| Formula | Symmetry | Method | Remark | Magnetic moment per atom [μ_B/atom] |
|---|---|---|---|---|
| Mn4O3 | P-42m | r2SCAN | - | 0.0 |
| SnF4 | I4/mmm | r2SCAN+rVV10 | - | 0.0 |
| Pt3BiSe5 | R3 | r2SCAN | - | 0.0 |
| Zr3Ba3O6N2 | C2/m | r2SCAN | - | 0.0 |
| Cr2Ni2O7 | C2/m | r2SCAN+U | - | 0.2 |
| Ti3Pd3SiP2 | P-62m | r2SCAN | - | 0.0 |
| HoLaSeS2 | Pnma | PBE | 4f moments left out | 0.0 |
| EuI2 | Pnma | r2SCAN+rVV10 | - | 2.3 |
| AlIr3Fe2 | P-3m1 | r2SCAN | - | 0.8 |
| InBiBa2O6 | Fm-3m | r2SCAN | - | 0.0 |
| CrSr2F6 | Immm | r2SCAN+U | - | 0.0 |
| SrSiF6 | F-43m | PBE0 | - | 0.0 |